Computed values

SiMe2(NMe2)2 adsorbed on fluorinated rutile TiO2(110), with 5.2 terminal F and 5.2 bridging F per nm², adsorbed as the whole molecule, 0.87 per square nanometre | r2SCAN+rVV10 (remark: the gap nearly closes, so it's sensitive to the cell and method; the surface is metastable, as it has a lower form) | minimum non-bonding separation of adsorbate H from surface Ti: 3.31 Å | largest-magnitude change in Si-N bond length on adsorption (signed): 0.024 Å | largest-magnitude change in Si-C bond length on adsorption (signed): -0.018 Å